With MACE-MPA-0 (machine-learned potential), we obtain for Hf4Ni4AlSn intermetallic [P4/m] (remark: doubtful: the cell and its end members may not have kept one structure) an energy of mixing from Hf2Ni2Sn and Hf2Ni2Al in the P4/mbm structure of -5.180 meV/atom.